Calculated properties

With r2SCAN meta-GGA, we obtain for a 2D sheet of Ge4SSeTe2 a calculated Eg of 0.68 eV. Calculations on Hf_Nb in NbSn4Ti in I4/mcm, no. 140 (1/4 substitution) with TM yield a near-Fermi-level density of states (DOS, window half-width ≈ 0.4 eV) of 0.716 states/eV per atom.